{"formula": "WMo3Se5Te3", "sg": "P1", "case": "I substituting for Te (next to 2 Mo and 1 W), 1 in 6", "xc": "PET-OMAD-S (machine-learned potential)", "remark": "doubtful: it includes the strain energy of another functional's geometry", "energy of substitution [eV]": 0.88}
{"formula": "PdAl6Ge2", "sg": "P31m", "case": "neutral Ge-on-Al antisite (11-fold site), 27-atom cell, from the pure elements", "xc": "r2SCAN", "remark": "doubtful: it includes the strain energy of another functional's geometry", "ΔE_f [eV]": 0.61}
{"formula": "(11-20)-oriented ScY₂N₃ surface", "sg": "P-3m1", "case": "5.0 Å thick", "xc": "PET-MAD-S 1.6 (machine-learned potential)", "surface formation energy [J/m2]": 2.74}
{"formula": "Pb4O2SBr2", "sg": "C2/m", "case": "sheet, 2 layers", "xc": "rVV10", "CBM depth below vacuum [eV]": 3.94}